DFT results

formula; symmetry; method; calculated energy gap [eV]
Ga4AlPAs4; R3m; HSE06; 1.54
CaNiSn; P4/nmm; r²SCAN; 0.00